Computed values

DD-RSH-CAM with spin-orbit coupling predicts that CdIn2GeN4 in Pmn21 has a calculated band gap of 1.47 eV. HSE predicts that triclinic TcSi23O47B in P1 has a calculated band gap of 2.92 eV.